Q: What does r2SCAN meta-GGA give for Sn replacing Ta in tetragonal AgTaF₆ in No. 132 (1 out of 4) (remark: doubtful)?
A: The total magnetization of the cell is 1 Bohr magnetons.

Task: estimate the r²SCAN+rVV10 result for a neutral F vacancy in TlNiGaF6 in P312 (27-atom cell).
Answer: total magnetization of the cell 5 Bohr magnetons and maximum local spin moment 1.755 Bohr magnetons

Q: What does r²SCAN+rVV10 give for N replacing S in tetragonal K₂Li₂SSe in No. 99 (1 out of 4)?
A: The total magnetization of the cell is 1 Bohr magnetons and the maximum local spin moment is 0.708 Bohr magnetons.

Task: estimate the WC result for a neutral K vacancy in Rb3KH4 in Pm-3m (32-atom cell) (remark: doubtful: the moment doesn't fit the electron count, so bands are partly filled on this k-mesh).
Answer: total magnetization of the cell 0.891 Bohr magnetons and maximum local spin moment 0.067 Bohr magnetons

Q: What does r2SCAN meta-GGA give for Ta replacing W in orthorhombic K₃HWOS₄ in No. 31 (1 out of 4)?
A: The total magnetization of the cell is 0.998 Bohr magnetons and the maximum local spin moment is 0.211 Bohr magnetons.

Q: What does r2SCAN meta-GGA give for Be substituting for Si in cubic CaSiO3 perovskite in Pm-3m (1 in 7) (remark: doubtful: the moment doesn't fit the electron count, so bands are partly filled on this k-mesh)?
A: The total magnetization of the cell is 1.264 Bohr magnetons and the maximum local spin moment is 0.092 Bohr magnetons.

Q: What does HSE06 hybrid DFT give for Pt replacing Ti in cubic Cs₂TlTiCl₆ in No. 225 (1 out of 4) (remark: doubtful: the cell's symmetry or starting geometry may have kept it from a lower structure)?
A: The total magnetization of the cell is 2 Bohr magnetons and the maximum local spin moment is 0.890 Bohr magnetons.

Q: What does HISS give for Fe replacing Al in L12 TiAl₃ in No. 221 (1 out of 24) (remark: doubtful)?
A: The total magnetization of the cell is 2.786 Bohr magnetons.

Q: What does DD-RSH-CAM give for Fe replacing Al in AlAs (1 out of 27)?
A: The total magnetization of the cell is 5 Bohr magnetons and the maximum local spin moment is 4.063 Bohr magnetons.

Task: estimate the TM result for Nb substituting for La in rhombohedral LaAlO3 in R-3c (1 in 8).
Answer: total magnetization of the cell 2 Bohr magnetons and maximum local spin moment 1.446 Bohr magnetons

Q: What does DFT-LDA give for neutral interstitial Sn in cubic Cs₂SnHgBr₆ in No. 225 (40 atoms per supercell) (remark: doubtful: the moment doesn't fit the electron count, so bands are partly filled on this k-mesh)?
A: The total magnetization of the cell is 1 Bohr magnetons and the maximum local spin moment is 0.919 Bohr magnetons.

Task: estimate the optPBE-vdW result for a neutral missing Li atom in tetragonal CsLiMgS₂ in No. 119 (25 atoms per supercell).
Answer: total magnetization of the cell 0.999 Bohr magnetons and maximum local spin moment 0.108 Bohr magnetons

Task: estimate the r²SCAN+D3(BJ)-ATM result for Ti replacing Bi in mullite-type Bi₂Al₄O₉ (1 out of 4).
Answer: total magnetization of the cell 1 Bohr magnetons and maximum local spin moment 0.636 Bohr magnetons

Task: estimate the LDA+U result for As replacing Se (site 2 of 2) in orthorhombic ordered Mg₀.₅Zn₀.₅Se in No. 26 (1 out of 16).
Answer: total magnetization of the cell 0.990 Bohr magnetons and maximum local spin moment 0.273 Bohr magnetons

Task: estimate the r2SCAN meta-GGA result for Ru substituting for Nb in NbVO5 in Pnma (1 in 4).
Answer: total magnetization of the cell 3 Bohr magnetons and maximum local spin moment 1.571 Bohr magnetons

Q: What does r2SCAN meta-GGA give for Ti replacing Nb (6-fold site) in triclinic LuAlNb₂O₈ in No. 1 (1 out of 6)?
A: The total magnetization of the cell is 1 Bohr magnetons and the maximum local spin moment is 0.763 Bohr magnetons.

Task: estimate the GAM result for a neutral missing Al atom (site 1 of 4) in monoclinic In₃GaAl₄As₈ in No. 6 (32 atoms per supercell) (remark: doubtful: the moment doesn't fit the electron count, so bands are partly filled on this k-mesh).
Answer: total magnetization of the cell 1.11 Bohr magnetons and maximum local spin moment 0.248 Bohr magnetons

Q: What does r2SCAN meta-GGA give for P replacing O (2-fold site) in NaInGe₂O₆ pyroxene (1 out of 24)?
A: The total magnetization of the cell is 1 Bohr magnetons and the maximum local spin moment is 0.437 Bohr magnetons.

Q: What does optPBE-vdW give for As substituting for Te in CdHg3Se3Te in R3m (1 in 4) (remark: doubtful)?
A: The total magnetization of the cell is 0.011 Bohr magnetons and the maximum local spin moment is 0.001 Bohr magnetons.

Task: estimate the PBEsol+D3(BJ) result for a neutral missing H atom in orthorhombic Li₂SrAsH in No. 63 (40 atoms per supercell).
Answer: total magnetization of the cell 1 Bohr magnetons and maximum local spin moment 0.025 Bohr magnetons

Q: What does DFT (PBEsol) give for Ge replacing Al in cubic Fr₂TlAlF₆ in No. 225 (14.3% Ge substitution)?
A: The total magnetization of the cell is 1 Bohr magnetons and the maximum local spin moment is 0.257 Bohr magnetons.

Task: estimate the r2SCAN meta-GGA result for neutral interstitial Se in rhombohedral TiSn₃S₇Se in No. 160 (24 atoms per supercell) (remark: doubtful).
Answer: total magnetization of the cell 0.497 Bohr magnetons and maximum local spin moment 0.194 Bohr magnetons

Q: What does HSE06 hybrid DFT give for Y replacing Ca in tetragonal BaCaMn₂O₅ in No. 123 (1 out of 4) (remark: not the ground state)?
A: The total magnetization of the cell is 33 Bohr magnetons and the maximum local spin moment is 3.588 Bohr magnetons.

Task: estimate the BLYP result for a neutral Cd antisite on the Sn site in monoclinic Cd₂SnO₄ in No. 12 (28 atoms per supercell) (remark: doubtful: a missing or small moment may come from starting with too little spin, or none).
Answer: total magnetization of the cell 0.000 Bohr magnetons and maximum local spin moment 0.000 Bohr magnetons

Task: estimate the r²SCAN+rVV10 result for Ni replacing Mn in tetragonal Rb₂MnF₅ in No. 123 (1 out of 4) (remark: doubtful: the cell isn't fully relaxed).
Answer: total magnetization of the cell 2.333 Bohr magnetons and maximum local spin moment 3.368 Bohr magnetons

Q: What does DFT (PBEsol) give for As substituting for Se in BaAl2S2Se2 in Cccm (6.25% As)?
A: The total magnetization of the cell is 1 Bohr magnetons and the maximum local spin moment is 0.388 Bohr magnetons.

Q: What does TASK give for Au replacing Si in β-NaFeO2-type MgSiN₂ (12.5% Au substitution)?
A: The total magnetization of the cell is 3 Bohr magnetons and the maximum local spin moment is 0.767 Bohr magnetons.

Q: What does HSE03 give for a neutral missing P atom in orthorhombic ordered GaP₀.₂₅As₀.₇₅ in No. 38 (32 atoms per supercell) (remark: doubtful)?
A: The total magnetization of the cell is 0.500 Bohr magnetons and the maximum local spin moment is 0.084 Bohr magnetons.

Task: estimate the rVV10 result for Cl substituting for S in Ga2SeS in R-3m (1 in 8) (remark: doubtful).
Answer: total magnetization of the cell 0.407 Bohr magnetons and maximum local spin moment 0.047 Bohr magnetons

Task: estimate the r²SCAN+D3(BJ) result for Ru replacing In in chalcopyrite CuInS₂ (1 out of 8).
Answer: total magnetization of the cell 1 Bohr magnetons and maximum local spin moment 0.720 Bohr magnetons

Task: estimate the DFT (PBEsol) result for Nb substituting for Sc (13-fold site) in Sc3CoAu2 in P4/mmm (1 in 12) (remark: doubtful: two programs disagree under PBEsol).
Answer: total magnetization of the cell 0.364 Bohr magnetons

Task: estimate the DFT (PBEsol) result for Cd replacing Ga (site 1 of 4) in triclinic Ga₄Al₄NP₇ in No. 1 (1 out of 8) (remark: doubtful: it relaxed to a cell whose proportions differ from the given one's by over 8%).
Answer: total magnetization of the cell 0.554 Bohr magnetons and maximum local spin moment 0.106 Bohr magnetons